rhombohedral Al6Ga12Cu in R-3, No. 148
functional: r2SCAN
Cu–Ga nearest-neighbor distance: 2.58 Å
Ga–Al nearest-neighbor distance: 2.61 Å
nearest-neighbour Ga–Ga distance: 2.65 Å

hexagonal AuMg3 in P63cm, No. 185
functional: r2SCAN
Mg–Au nearest-neighbor distance: 2.71 Å

GaSnO2Cl in P21/m
functional: r²SCAN+rVV10
Ga–O nearest-neighbor distance: 1.90 Å
Ga–Cl nearest-neighbor distance: 2.15 Å
Sn–O nearest-neighbor distance: 2.24 Å

Ca2AgScSe4 in P2/m
functional: r2SCAN
Sc–Se nearest-neighbor distance: 2.73 Å
Ag–Se nearest-neighbor distance: 2.86 Å
Ca–Se nearest-neighbor distance: 2.87 Å

Sn2As2Te5 in P-3m1
functional: r²SCAN+rVV10
As–Te nearest-neighbor distance: 2.86 Å
Sn–Te nearest-neighbor distance: 3.10 Å

monoclinic Rh2CdNa2O6 in C2/m, No. 12
functional: r2SCAN
Rh–O nearest-neighbor distance: 2.00 Å
Cd–O nearest-neighbor distance: 2.25 Å
Na–O nearest-neighbor distance: 2.31 Å

monoclinic Ca3YMn3O15B4 in Pm, No. 6
functional: r²SCAN+U
B–O nearest-neighbor distance: 1.36 Å
Mn–O nearest-neighbor distance: 1.87 Å
Ca–O nearest-neighbor distance: 2.22 Å
Y–O nearest-neighbor distance: 2.28 Å

monoclinic ordered K1.5Na0.5ZrO3 in C2/m, No. 12
functional: r2SCAN
Zr–O nearest-neighbor distance: 2.13 Å
Na–O nearest-neighbor distance: 2.41 Å
K–O nearest-neighbor distance: 2.57 Å